Simulation summary

Within r²SCAN molecular dynamics, the recoil ejection of Cu from the surface of clean Cu(111) + 6.1 H/nm² (Cu launched straight out along the surface normal, 9×Cu-Cu + 2×Cu-H bonds, 0.94 Å under the highest atom, A = 0.66 nm², T = 0 K) (remark: this method missed its lab check on differences between elements' cohesive energies; may be off, as the trajectory didn't conserve energy well; it probably has to squeeze past another atom) is found to have a threshold recoil energy (at which the Cu leaves as CuH) of 5.18 eV.
The recoil ejection of SiHO from the surface of Si0.5Ge0.5(100)-(2×1) with one H on each dimer atom, then O added at 1.6 per nm² (whole-group outward normal kick of SiHO (shared ligands counted), surface bonds 2 Si-Ge + 1 O-Si, Si depth 1.36 Å below the highest atom, 1.22 nm² cell at 0 K) was studied in r²SCAN molecular dynamics (remark: not checked against measurements; a weaker kick sends it skimming sideways, and might free it in the end; the threshold for a recoil of one of its atoms alone could be quite different), where its threshold recoil energy equals 10.0 eV and its ratio of the threshold recoil energy to the frozen-atom removal energy equals 1.34.
Within r²SCAN molecular dynamics, the recoil ejection of H from the surface of clean Mo(110) + 10.7 H/nm² (primary knock-on atom H in the topmost position, 3 H–Mo bonds to the slab, directed along the normal toward vacuum, 0.84 nm² cell, 0 K) (remark: this method missed its lab check on differences between elements' cohesive energies) is found to have a threshold recoil energy of 3.22 eV and a ratio of the threshold recoil energy to the frozen-atom removal energy of 1.01.
Within r²SCAN molecular dynamics, the recoil ejection of OH from the surface of initially bare amorphous HfO2, then modified (added HF: 2.5 per nm²) (kick along the outward normal to the group OH as a whole, which has 3 O-Hf bonds to the surface and whose O lies 1.76 Å below the highest atom, 1.19 nm² cell at 0 K) (remark: not checked against measurements; a learned potential made the glass; the threshold for a recoil of one of its atoms alone could be quite different) is found to have a threshold recoil energy of 8.20 eV and a ratio of the threshold recoil energy to the frozen-atom removal energy of 1.30.